the reaction W(CH2)(CH3)* → W(CH3)* + CH2* on Si-terminated tetragonal WSi2(112); optB88-vdW//rev-vdW-DF2 (remark: the same calculation in rev-vdW-DF2 missed its lab check); forward activation barrier from the adsorbed reactant 1.19 eV
the reaction CH2NH2* → CHNH2* + H* on Ru(10-15); RPBE//rev-vdW-DF2; forward activation barrier from the adsorbed reactant 0.70 eV